Formula	Case	Functional	Remark	Result
In-Ga-Zn oxide (amorphous, 2:3:1 metal atomic ratio)	Ga atom (bonded to 4 O; 3.73 Å from the defect) at an O vacancy (charge 0; the missing O was bonded to 1 In and 2 Ga; nearest metals Ga at 1.5 Å, In at 1.9 Å, Ga at 2.4 Å, Ga at 3.3 Å and Ga at 3.7 Å)	HSE06 on r2SCAN geometries	such values missed their lab check; a learned potential made the glass	⁷¹Ga quadrupolar coupling constant C_Q 16.9 MHz
loss of one H atom from adsorbed Mo(CH2CHCHCH2)2 to the Mo(110) surface, leaving Mo(CH2CHCHCH2)(CH2CHCHCH)* and H*	-	harmonic transition-state theory on optB88-vdW//rev-vdW-DF2	the same calculation in rev-vdW-DF2 missed its lab check on barriers	log10 of the forward rate constant in s⁻¹ at 200 °C 8.0; log10 of the forward rate constant in s⁻¹ at 300 °C 8.9; log10 of the forward rate constant in s⁻¹ at 400 °C 9.6; 300 °C reverse rate constant per site at unit coverages, log10(k/s⁻¹) 5.1
elementary step ZrI3* → ZrI2* + I* on D0₂₃-type ZrAl3(110) with Al termination	-	rev-vdW-DF2	-	Zr–I distance in the transition state, breaking bond 3.63 angstrom; magnitude of the imaginary vibrational wavenumber at the saddle point, slab kept rigid 22 1/cm; net Bader charge of the adsorbate at the transition state -0.83 e; ΔZPE‡ (forward) 0.00 eV
CH3NH* → CH3* + NH* on Al-terminated NiAl(100)	-	harmonic transition-state theory on r2SCAN+rVV10//rev-vdW-DF2	the same calculation in rev-vdW-DF2 missed its lab check on barriers	log10 of the forward rate constant in s⁻¹ at 200 °C -9.3; log10 of the forward rate constant in s⁻¹ at 300 °C -5.2; log10 of the forward rate constant in s⁻¹ at 400 °C -2.3; 300 °C reverse rate constant per site at unit coverages, log10(k/s⁻¹) -10.4